DFT results

compound	space group	case	method	remark	result
reaction Ni(tmeda)Cl2* → NiCl2* + tmeda* on Ni/Si-terminated NiSi(111) precovered with 5.2 CH3 per nm²	-	1.54 nm² cell, tmeda: tetramethylethylenediamine	RPBE//rev-vdW-DF2	DFT didn't follow the whole path; may be bound too weakly, as this method favours another spin; the reactant is unbound in this method, so this means little	activation barrier relative to the adsorbed reactant 1.50 eV
α-alumina	R$\bar{3}$c	Y–Zn defect pair (Y$_{\mathrm{Al}}$–Zn$_{\mathrm{Al}}$), charge 0, spin 1/2, about C1 symmetry, nucleus: Zn with 5 O at 1.90 to 2.24 Å, part of the defect, 2.42 Å from the atom with the most spin	HSE06 hybrid DFT	the isotropic part lacks core polarization	isotropic hyperfine coupling constant of ⁶⁷Zn -14.5 MHz; axial component (A∥ − A$_{iso}$)/2 of the ⁶⁷Zn hyperfine tensor -2.40 MHz
Al$_{8}$SbAs$_{7}$	F$\bar{4}$3m	substitutional Ca impurity at the Al site (Ca$_{\mathrm{Al}}$), site 16e of an ordered alloy, 4 As neighbours, ⟨d⟩ = 2.48 Å, most favourable growth regime, elemental-referenced chemical potentials of -2.23 eV (Ca) and -0.54 eV (Al)	r2SCAN with HSE06 band edges	not checked against measurements	energy of formation for net charge -1 with the electron chemical potential at the VBM 2.66 eV; formation energy ΔE$_{f}$ with the Fermi level at the center of the bandgap 1.83 eV
amorphous In-Ga-Zn oxide (In:Ga:Zn = 1:3:2)	-	O atom (bonded to 1 In, 1 Ga and 2 Zn; 3.66 Å from the defect) at an O vacancy holding one H (charge +1; as H on metal; the missing O was bonded to 1 Ga and 3 Zn; nearest metals Zn at 1.9 Å, Zn at 1.9 Å, Ga at 2.4 Å, Zn at 3.0 Å and Ga at 3.4 Å)	HSE06 on r2SCAN geometries	such values missed their lab check; a learned potential made the glass	¹⁷O quadrupolar coupling constant C_Q 1.39 MHz
Q³ α-cristobalite SiO$_{2}$(101) surface (4.9 SiOH nm⁻²)	-	loss peak (mostly the O-H stretch of weakly hydrogen-bonded OH bonded to Si; the highest in wavenumber of 3 such) in the infrared difference spectrum (after less before, reacting groups only, field normal to the surface, 20 cm-1 line width) of the step O-MoOCl3* + H2O → O-MoOCl2(OH)* + HCl (earlier: MoOCl4 binds at O-H and loses Cl as HCl), simulation cell of 1.6 nm²	r2SCAN+rVV10	not checked against measurements; the product may have lower forms	infrared (IR) absorption intensity lost per simulation cell, as for one line of the same height 83 km/mol
amorphous In-Ga-Zn oxide (In:Ga:Zn = 1:3:6)	-	O atom (bonded to 1 In, 1 Ga and 1 Zn; to 1 In, 1 Ga and 2 Zn without the defect; 2.28 Å from the defect) at an O vacancy holding one H (charge +1; as H on metal; the missing O was bonded to 1 In, 1 Ga and 2 Zn; nearest metals Zn at 1.9 Å, Zn at 2.0 Å, Ga at 2.4 Å, In at 2.4 Å and Zn at 2.9 Å)	r2SCAN meta-GGA	not checked against measurements; a learned potential made the glass; without the cell's charged background, about 0.2 eV higher per unit of positive charge; with the core hole its sign may differ	O 1s BE shift (initial state only) vs. mean O BE of the defect-free film 0.11 eV; ΔE$_{B}$(O 1s, initial state) with respect to the same site in the defect-free cell 0.45 eV
a-InGaZnO$_{4}$ obtained at a quenching rate of 270 K ps⁻¹	-	In atom (bonded to 6 O; 3.76 Å from the defect) (the higher in coupling of 2 such) at an O vacancy with one H 4.6 Å away (charge +1; as H on metal; the missing O was bonded to 1 In and 3 Zn; the metals nearest to the vacant site are Zn at 1.9 Å, Zn at 2.3 Å, In at 2.6 Å, Zn at 2.9 Å and Ga at 3.2 Å)	r2SCAN meta-GGA	such values missed their lab check, which had only other elements; a learned potential made the glass; includes a lasting rearrangement of the glass	¹¹⁵In C_Q -99 MHz; quadrupolar asymmetry parameter η$_{Q}$ 0.29
O vacancy with added H near the interface of Hf$_{0.5}$Zr$_{0.5}$O$_{2}$/SiO$_{2}$ on Si(001)	-	depth 0.1 Å in the amorphous Hf$_{0.5}$Zr$_{0.5}$O$_{2}$, from interface 2 (the first interface between SiO$_{2}$ and Hf$_{0.5}$Zr$_{0.5}$O$_{2}$)	r2SCAN meta-GGA	one site in one model; one charge is only metastable; the passivant doesn't stay bonded at the defect; includes a wider rearrangement of the stack; its depth differs with its charge; the same calculation in HSE06 missed its lab check	thermodynamic charge-state transition energy (+1/0) from the top of the silicon valence band 1.44 eV; thermodynamic charge-state transition energy (+1/-1) from the top of the silicon valence band 1.19 eV; thermodynamic charge-state transition energy (0/-1) from the top of the silicon valence band 0.93 eV
initially bare CoSi2(111), ending in a Si-Co-Si trilayer, after adsorbing 3.6 S per nm²	-	reaction S(g) → S(surface), 1.10 nm² cell	r2SCAN+rVV10	not checked against measurements; a rebuilt layer, which a real surface needn't reach	cumulative average reaction energy up to this coverage, starting from zero -4.53 eV
interstitial N near the interface of amorphous Al2O3 on amorphous InGa3Zn2O8	-	0.7 Å into the amorphous InGa3Zn2O8 from interface 2, bonded to 1 In + 2 O at charge +3, bonded to 1 Ga + 1 O + 2 Zn at charge -1	HSE06 hybrid DFT	one site in one model; includes a wider rearrangement of the stack; this method missed its lab check	effective correlation energy U (negative for negative-U behavior), charge state +1 0.14 eV; effective correlation energy U (negative for negative-U behavior), charge state 0 0.83 eV
CF_ad → C$_{ad}$ + F_ad on the (100) surface of Rh	-	-	rev-vdW-DF2	-	breaking C-F bond distance at the TS 1.83 Å; magnitude of the imaginary frequency at the transition state in the rigid-slab approximation 318 1/cm; net Bader charge on the adsorbate in the activated complex -0.82 e; ZPE difference between transition state and initial state -0.05 eV
cubic boron arsenide	-	Si–H defect pair (Si$_{\mathrm{As}}$–H$_{\mathrm{i}}$), charge 0, Cs symmetry, local vibrational mode: the 5th highest of 9, mostly of atoms other than the defect's H and Si	r2SCAN meta-GGA	may lie within the host's longitudinal optical band	squared amplitude of the normalized mass-weighted eigenvector on a B atom 2.00 Å from the defect Si 0.35; greater of the fractional contributions to the mode kinetic energy from the 2 B neighbours 1.98 Å away from the Si of the defect 0.13; fraction of the mode's kinetic energy on a B atom 1.98 Å from the defect's Si atom (smaller fraction of 2 such atoms) 0.12
the aqueous equilibrium [TeO(C2O4)(OH)3]⁻ + H2O ⇌ [TeO(C2O4)(OH)4]²⁻ + H⁺	-	ligand, in any protonation state: oxalate	PBE0-D3(BJ)/SMD//B3LYP-D4 with no outer waters and a literature proton hydration energy	the same calculation in ωB97M-V/SMD missed its lab check; the method's mean absolute error on like measurements is 4.1 log units	pKa (25 °C) 10.0
amorphous Ga-Zn oxide (Ga:Zn = 1:5)	-	Zn atom (neighbours O at 1.94, 1.96 and 2.02 Å; nearest metal Zn at 2.54 Å; 2.83 Å from the defect) at an O vacancy holding one H (charge 0; as H on metal; the missing O was bonded to 2 Ga and 1 Zn; nearest metals Ga at 1.9 Å, Ga at 2.1 Å, Zn at 2.5 Å, Zn at 2.8 Å and Zn at 2.8 Å)	LAK on r2SCAN geometries	a learned potential made the glass; it may ionize in a larger cell; this form is never the stable one in HSE06	s contribution to the local spin moment in the PAW sphere 0.046 electrons; n$_{p}$↑ − n$_{p}$↓ within the atomic PAW sphere 0.055 electrons; d component of the site-projected spin magnetisation (PAW sphere) 0.016 electrons
silicon	Fd$\bar{3}$m	Ti_i at the core of the undissociated screw dislocation, Burgers vector 1/2⟨110⟩, line along ⟨110⟩, core structure: glide set, reconstructed with a double period, one defect per 15.4 Å of line	r2SCAN meta-GGA	-	distance between titanium and its closest atom in the bulk, charge +1 2.47 Å; Löwdin charge of Ti in the bulk, charge state +1 0.51 e; Hirshfeld μ(Ti), bulk site, charge state +1 1.41 μ_B
the reaction SiH* → H* + Si* on Pt(111)	-	-	r2SCAN+rVV10//rev-vdW-DF2	not checked against measurements	reaction energy with each species adsorbed separately 0.02 eV